First-principles data

Crystal, Space group, Method, Result
Fr₂SiS₃, C2/m, r2SCAN+rVV10 shifted to the HSE06 gap, n_b(589 nm) 1.93; index of refraction at 589 nm along a principal axis tilted 24° from a 2.01; refractive index at 589 nm at 59° to the c axis 2.03
AgBeCl₄, I-4, r2SCAN+rVV10 shifted to the HSE06 gap, n_⊥c (λ = 589 nm) 2.71; index of refraction for c-polarized light (589 nm) 1.98
RbLu₂CuSe₃S, Cmcm, r2SCAN shifted to the HSE06 gap, n_a(589 nm) 2.72; n_b(589 nm) 2.60; index of refraction for c-polarized light (589 nm) 2.69
RbSi₂O₄(OH), Pna2₁, r2SCAN shifted to the HSE06 gap, n_a(589 nm) 1.54; n_b(589 nm) 1.52; index of refraction for c-polarized light (589 nm) 1.51